Computed values

Compound & Space group & System & Method & Remark & Result \\
\hline
GeV$_{7}$ & I4/mmm & - & vdW-DF2 & doubtful: it includes the strain energy of another functional's geometry & formation energy from the elements 0.00 eV atom⁻¹ \\
(100)-oriented Mg$_{2}$SiSnSr surface & I4mm & 9.2 Å thick layer & LDA & - & density of states within about 0.2 eV of the Fermi energy 0.344 states/eV per atom \\
Ba$_{3}$O$_{9}$Pb$_{2}$Sc & P-3m1 & cadmium substitutional on lead, substitution level 1/4 & PBEsol & - & density of states within about 0.4 eV of the Fermi energy 0.712 states/eV per atom \\
HfV3Al2C2 & P3m1 & neutral C vacancy (next to 3 Hf and 3 V), 32-atom cell, from the pure elements & r2SCAN+SOC & doubtful: it includes the strain energy of another functional's geometry & formation energy 2.83 eV \\
(001)-oriented orthorhombic perovskite CaO$_{3}$Ru surface & - & 7.9 Å thick layer & HSEsol & doubtful: it includes the strain energy of another functional's geometry & surface energy 1.44 J/m² \\
GaInSTe & - & cobalt substitutional on gallium in a sheet, substitution level 1/9 & HSE06 & - & largest single-site spin moment (m$_{max}$) 2.533 Bohr magnetons \\
(100)-oriented AsCaNNi surface & P4/nmm & 3.7 Å thick layer & BEEF-vdW & - & E$_{vac}$ − E$_{F}$ 3.51 eV \\
rhombohedral Cl$_{3}$Cr & - & free-standing 2D crystal, 1L nanosheet & rev-vdW-DF2 & - & average nearest-neighbour interatomic distance 2.342 Å; distance between the outermost atomic planes 2.669 Å; lattice parameter a 5.951 Å \\
(001)-oriented Ru$_{4}$ScSn$_{6}$ surface & I-42m & 14.6 Å thick layer & r²SCAN & - & surface energy 1.55 J/m² \\
C$_{4}$NiSc$_{3}$ & Immm & titanium substitutional on scandium (8-fold site), substitution level 1/12 & HSE06 & - & density of states within about 0.4 eV of the Fermi energy 0.180 states/eV per atom \\
Ca$_{2}$Li$_{3}$Pt$_{3}$Sr$_{4}$ & P1 & - & PET-OMat-S (machine-learned potential) & - & compression modulus 20 GPa \\
Co$_{8}$NbTa$_{3}$ & P-4m2 & neutral missing tantalum atom (next to 12 Co and 4 Ta), cell size N$_{atoms}$ = 24 & r2SCAN+rVV10 & - & density of states within about 0.4 eV of the Fermi energy 1.046 states/eV per atom; spin polarization near the Fermi level -13.88 %; total magnetization of the cell 23.81 Bohr magnetons; largest single-site spin moment (m$_{max}$) 1.603 Bohr magnetons \\
S$_{5}$Se$_{3}$ & P1 & - & r2SCAN+D3(BJ) & - & cell volume per atom 26.2 Å³ per atom \\
FO$_{3}$SeY & P2$_{1}$/c & hydrogen substitutional on oxygen (3-fold site), substitution level 1/12 & r²SCAN & doubtful: the result may have an error that comes from the set-up or the analysis & largest single-site spin moment (m$_{max}$) 0.187 Bohr magnetons \\
Zr2CoS4 & Cm & (010) surface, 3.6 Å film & r²SCAN & - & calculated band gap 0.72 eV \\
Br$_{2}$Pb$_{3}$S$_{2}$ & - & film with its surfaces parallel to the (001) planes, approximately 8 Å thick, indexed in the ordered unit cell, with I on the outermost Br sites & r²SCAN & - & ionisation energy 5.61 eV \\